Calculated properties

Task: estimate the MACE-MPA-0 (machine-learned potential) result for Zr3SiO8 in No. 71.
Answer: average volume per atom 12 Å3/atom

Task: estimate the PBEsol result for YAgOSe in R3m (at 8 GPa).
Answer: change in cell volume -8.422 %

Task: estimate the LAK result for Pb2FeNbO6 in No. 123 (remark: not the ground state).
Answer: magnetization M 0.5 μB/atom

Task: estimate the PBEsol result for GaAl3N4 in Cm.
Answer: average volume per atom 11 Å3/atom